{"compound": "InGaZnO4 (amorphous, quench rate = 3 K/ps)", "system": "In atom (neighbours O at 2.09, 2.09, 2.13, 2.14 and 2.21 Å; nearest metal Ga at 3.04 Å; 5.07 Å from the defect) at an O vacancy (charge +1; the missing O was bonded to 3 In and 1 Zn; nearest metals In at 2.1 Å, Zn at 2.2 Å, In at 2.6 Å, In at 3.1 Å and In at 3.3 Å)", "method": "LAK on r2SCAN geometries", "remark": "a learned potential made the glass; it may ionize in a larger cell; this form is never the stable one in HSE06", "spin-up minus spin-down s-electron count in the atomic PAW sphere [electrons]": 0.009, "p contribution to the atom's net spin in its projector augmented-wave (PAW) sphere [electrons]": 0.003, "nd↑ − nd↓ in the atom's PAW sphere [electrons]": 0.000}
{"compound": "clean C54-TiSi2(001) slab", "system": "surface Si atom (bonded to Si and 2 Ti, and to F and Mo of the adsorbate; 0.6 Å above the adsorbate-free surface's top heavy atom) beside intact adsorbed MoF6, surface concentration Γ = 0.64 nm⁻²", "method": "r2SCAN ΔSCF on r2SCAN+rVV10 geometries", "remark": "its lab check passed, but had no case like this; the thin slab distorts; the surface is metastable, as it has a lower form; partly dissociated, with a bond stretched by over 18%; at best metastable, as a reacted form is lower; a bond of the surface opens", "Si 2p3/2 binding energy (referenced to the Fermi level, calibrated to one measured line) [eV]": 99.87, "silicon 2p3/2 core-electron binding energy shift (ΔCEBE) from the same level in the substrate [eV]": 0.90, "Si 2p3/2 initial-state shift vs. the substrate line [eV]": 0.76, "final-state (screening) contribution to the Si 2p3/2 binding energy shift from the substrate line [eV]": 0.14}
{"compound": "ferroelectric lithium metatantalate", "space_group": "R3c", "system": "C_Ta defect, each chemical potential set to the energy per atom of the pure element", "method": "rev-vdW-DF2 with HSE06 band edges", "remark": "not checked against measurements", "defect formation energy at mid-gap [eV]": 7.72, "most stable charge state with the Fermi level at midgap [e]": -1}
{"compound": "otherwise H-terminated Si(110)", "system": "gain peak (mostly the umbrella of CH3 bonded to Si) in the infrared difference spectrum (after less before, reacting groups only, field normal to the surface, 20 cm-1 line width) of the step SiH3CH3(g) → SiH2CH3* + H* (at two bonded surface atoms (bare Si and bare Si)), lateral cell size 1.3 nm²", "method": "r2SCAN+rVV10", "remark": "the product may have lower forms", "harmonic wavenumber [cm⁻¹]": 1262}
{"compound": "O vacancy decorated with NH near the interface of amorphous SiO2 on amorphous InGaZnO4", "system": "6.4 Å into the a-InGaZnO4 from interface 1", "method": "HISS", "remark": "one site in one model; a metastable level in HSE06; the passivant doesn't stay bonded at the defect; includes a wider rearrangement of the stack; an unsure charge correction; the same calculation in HSE06 missed its lab check", "+2/+1 CTL referenced to the VBM of amorphous InGaZnO4 [eV]": 2.52}
{"compound": "a 3-atom Sb cluster on a free monolayer of MoS2, with one top S in 16 missing", "system": "lowest heaped or upright form", "method": "r2SCAN+rVV10", "smallest Sb-Sb separation within the cluster [Å]": 2.68, "minimum distance to surface S atoms [Å]": 2.56, "net atomic charge summed over the cluster, Bader method [e]": 0.39, "sum of the Hirshfeld spin moments of the cluster atoms [μ_B]": 0.6, "cluster–substrate binding energy excluding the relaxation of the detached cluster (positive = bound) [eV]": 3.25}
{"compound": "LaZn2", "space_group": "Imma", "system": "r²SCAN meta-GGA geometry, axes labelled b, c, a from longest to shortest", "method": "r2SCAN", "specific Sharvin conductance, (001) plane [×10¹⁵ S/m²]": 0.492, "specific Sharvin conductance, (100) plane [×10¹⁵ S/m²]": 0.523, "specific Sharvin conductance, (010) plane [×10¹⁵ S/m²]": 0.545, "specific Sharvin conductance, (110) plane [×10¹⁵ S/m²]": 0.559, "specific Sharvin conductance, (101) plane [×10¹⁵ S/m²]": 0.519, "specific Sharvin conductance, (011) plane [×10¹⁵ S/m²]": 0.532}
{"compound": "loss of one I atom from adsorbed MoOI3 to the Mo(110) surface, leaving MoOI2* and I*", "method": "r2SCAN+rVV10//rev-vdW-DF2", "remark": "the same calculation in rev-vdW-DF2 missed its lab check; the barrier may be too low, as DFT didn't follow the whole path", "transition-state energy relative to the adsorbed reactant [eV]": 0.27}
{"compound": "gaseous SnH2(NMe2)", "system": "name: (dimethylamido)dihydridotin", "method": "binary-encounter-Bethe (BEB) theory on Hartree-Fock orbitals with an ωB97M-V threshold", "remark": "not checked against measurements; its ionization threshold is unsure", "total electron ionization cross section at 50 eV [Å²]": 12.3, "total electron ionization cross section at 70 eV [Å²]": 12.7, "total electron ionization cross section at 100 eV [Å²]": 12.1, "total electron ionization cross section at 200 eV [Å²]": 9.27, "total electron ionization cross section at 500 eV [Å²]": 5.30, "total electron ionization cross section at 1000 eV [Å²]": 3.18}
{"compound": "the reaction C2H6* → 2 CH3* on Al-terminated RuAl(100)", "method": "RPBE//rev-vdW-DF2", "remark": "not checked against measurements", "reaction energy relative to isolated adsorbed species, without coadsorbate interactions [eV]": -0.23}
{"compound": "amorphous Ga-Zn-O with Ga:Zn = 1:1", "system": "Zn atom (neighbours O at 1.92, 1.92 and 2.00 Å; nearest metal Ga at 2.68 Å; 1.82 Å from the defect) at an O vacancy (charge +1; the missing O was bonded to 1 Ga and 2 Zn; nearest metals Ga at 1.6 Å, Zn at 1.8 Å, Zn at 2.3 Å, Ga at 3.1 Å and Ga at 3.5 Å)", "method": "r2SCAN", "remark": "a learned potential made the glass; this form is never the stable one in HSE06", "spin-up minus spin-down s-electron count in the atomic PAW sphere [electrons]": 0.018, "p contribution to the atom's net spin in its projector augmented-wave (PAW) sphere [electrons]": 0.039, "nd↑ − nd↓ in the atom's PAW sphere [electrons]": 0.023}
{"compound": "(101)-oriented α-cristobalite SiO2 with a single-silanol surface concentration of 4.9 × 10¹⁴ cm⁻²", "system": "C atom (in C2H6NSi; bonded to 3 H and N) of the adsorbed product of the step O-SiH(NMe2)2* → O-SiH(NMeCH2)* + HNMe2 (earlier: SiH(NMe2)3 binds at O-H and loses NMe2 as HNMe2), surface concentration Γ = 0.61 nm⁻²", "method": "HSE06 ΔSCF on r2SCAN+rVV10 geometries", "remark": "its lab check passed, but had no case like this; the product may have lower forms", "C 1s core-level binding energy (CLBE, from the surface's pre-adsorption vacuum level, aligned to one measured peak) [eV]": 291.41}
{"compound": "hydroxylated monoclinic HfO2(-111), with 2.3 terminal OH and 2.3 bridging OH per nm²", "system": "reaction O-HfI3* + H2O → O-HfI2(OH)* + HI (co-reactant's ligand exchange; following O-H* + HfI4 → O-HfI3* + HI; the grafted Hf is bonded to two O and one OH of the surface), 1.31 nm² cell", "method": "r2SCAN+rVV10", "remark": "not checked against measurements", "reactant adsorption energy (negative if bound) [eV]": -1.75, "energy of the separated products relative to the separated reactants [eV]": 0.19, "reaction energy for the lowest-energy site found, between separated reactants and separated products [eV]": 0.03, "ΔE_rxn from the separated reactants to the adsorbed products, prior to desorption [eV]": -0.39, "energy cost of desorbing the gaseous product from the surface [eV]": 0.57}
{"compound": "silicon carbodiimide nitride", "space_group": "Aea2", "system": "Mg_i defect", "method": "r2SCAN", "remark": "a lower state may be missing; this charge state isn't settled", "μ_Mg in the PAW sphere at defect charge state q = +1 [μ_B]": 0.02}
{"compound": "the aqueous conversion of [TaO(C4H5O4)(OH)2(H2O)2] (distorted octahedral, singlet, ligand bound by 1 carboxyl O, protonated at carboxyl O) to [Ta(C4H5O4)(OH)4] (octahedral, singlet, ligand bound by 2 carboxyl O, protonated at carboxyl O)", "system": "balanced by liquid water; ligand, in any protonation state: succinate", "method": "ωB97M-V/SMD//B3LYP-D4 with no outer waters", "remark": "not checked against measurements", "ΔG° at 25 °C [kJ/mol]": 1.7}
{"compound": "CaHfO3 in its perovskite form", "system": "(001) epitaxial film at a biaxial misfit strain of -3%, P21/m phase", "method": "r2SCAN+rVV10", "remark": "not checked against measurements", "effective number of nearest neighbors around Hf": 6, "max. Hf displacement from ideal site [Å]": 0.00, "max. O displacement from ideal site [Å]": 0.68}